- BaGa4Ir2Rh (R-3m): DFT (r2SCAN) density of states within about 0.4 eV of the Fermi level 0.413 states/eV per atom
- ThBrCl (P21/m): r2SCAN+D3(BJ) formation energy -1.99 eV/atom
- MnRu3V2 (P4/mmm): PBEsol+DMFT (remark: not the ground state) largest lasting moment of a d shell in the paramagnet 3.597 μB, largest instantaneous moment of a d shell 3.761 μB
- As2La5SSc (Cm): r2SCAN+rVV10 density of states within about 0.4 eV of the Fermi level 0.993 states/eV per atom, energy of mixing from Sc6As2S and La6As2S in the C2/m structure 50.89 meV/atom
- Ni5Pd2Pt (Pmm2), neutral platinum vacancy, 32-atom cell, from the pure elements: SevenNet-0 (machine-learned potential) formation energy 1.73 eV
- Pd2AuCu2 (C2/m), (001) surface, 12.9 Å film: TASK (remark: doubtful) density of states within about 0.2 eV of the Fermi level 0.276 states/eV per atom
- Al2S3 (I41md): evGW0@r2SCAN calculated band gap 5.18 eV [expt.: Al2S3 (P61): band gap = 4.1 eV]
- Al2As4Ga3P (Cm), silicon atom occupying an arsenic lattice site (next to 1 Al and 3 Ga), 1 in 12: DFT-PBEsol calculated widest gap near the Fermi level 0.956 eV, calculated gap between filled and empty levels 0.000 eV
- CoGeHf(100) slab (Pnma), 16.0 Å film: hybrid DFT (HSE06) (remark: doubtful: it includes the strain energy of another functional's geometry) surface energy 2.26 J/m2
- AuIn3Pd12 (P4/mmm), neutral palladium vacancy (site 3 of 5), 32-atom cell, from the pure elements: DFT (r2SCAN) formation energy 1.10 eV
- ordered AlP0.8As0.2 (Cm), neutral aluminum vacancy (site 1 of 5), 50-atom cell: DFT (r2SCAN) (remark: doubtful: the run may have ended in a false, metastable or unconverged electronic or spin state) net spin moment of the cell 1 μB, largest spin moment on one atom 0.383 μB
- AlCoRhRu(11-20) slab (P3m1), 6.8 Å film: HISS density of states within about 0.2 eV of the Fermi level 0.295 states/eV per atom, spin polarisation near the Fermi level 5.61 %, largest spin moment on one atom 2.438 μB
- BaCa4Zn(110) slab (P4/mmm), 5.4 Å film: hybrid DFT (HSE06) (remark: doubtful) density of states within about 0.2 eV of the Fermi level 0.985 states/eV per atom
- Ag3CoCu3Ru (P2/m): hybrid DFT (HSE06) calculated band gap 0.00 eV
- Al5As5In2Sb2 (Cm), tin atom occupying an indium lattice site (site 2 of 2), 1 in 6: DFT (r2SCAN) lattice constant a 7.303 Å, lattice constant b 4.219 Å, lattice constant c 24.13 Å, mean distance from the doped site to its 4 nearest neighbours 2.708 Å, change in volume per atom 0.804 %
- C6Ta3Ti2W (P-1), neutral tungsten-on-titanium antisite defect, 24-atom cell, from the pure elements: DFT-PBEsol formation energy 2.19 eV
- V2In (I4/mmm): DFT-PBEsol elastic Debye temperature 454.3 K
- AuCu2Mg (P4/mmm), neutral copper vacancy, 32-atom cell, from the pure elements: DFT-PBEsol formation energy 0.55 eV
- Br3CsNi (P63/mmc), neutral nickel vacancy, 30-atom cell: hybrid DFT (HSE06) calculated widest gap near the Fermi level 2.772 eV, calculated gap between filled and empty levels 0.075 eV, net spin moment of the cell 8 μB, largest spin moment on one atom 1.630 μB
- Al6P5Sb (P3m1): PET-MAD-S 1.6 (machine-learned potential) elastic constant C44 37.86 GPa, Poisson's ratio (Hill average) 0.264, Vickers hardness (empirical estimate) 6.231 GPa
- Ge12NbSc19 (P312): r2SCAN+SOC (remark: doubtful: the average over energy may be far from the value at the Fermi level itself, and can even change the other way) density of states within about 0.4 eV of the Fermi level 0.615 states/eV per atom
- HfNi8(110) slab (I4/mmm), 10.7 Å film: DFT (r2SCAN) (remark: doubtful: it includes the strain energy of another functional's geometry) surface energy 2.45 J/m2
- Pt3S3SeTe2 (P3m1), neutral interstitial sulfur, 36-atom cell: rVV10 density of states within about 0.4 eV of the Fermi level 0.358 states/eV per atom
- SrIr4In6 (I-42m), (001) surface, 10.0 Å film: DFT (r2SCAN) mean distance to the nearest neighbour 2.700 Å, distance between the film's outermost nuclei 9.003 Å, shortest distance between two atoms 2.585 Å